Q: What does r2SCAN+rVV10 give for Ba$_4$N$_2$HCl in R$\bar{3}$m?
A: The mean atomic volume is 25.4 A^3/atom.

Task: estimate the HSE06 result for LiAg2InCl6 in R3.
Answer: theoretical smallest valence-to-conduction band separation at the same k-point 3.59 eV and theoretical electronic band gap E$_g$ with SOC included 3.51 eV

Q: What does r²SCAN give for PtSnSb in P21/c?
A: The formation energy is -0.49 eV/atom.

Q: What does r²SCAN give for CeAgCd$_2$ in Fm$\bar{3}$m?
A: The nearest-neighbour Ag–Cd distance is 3.12 Å and the nearest-neighbour Ce–Cd distance is 3.12 Å.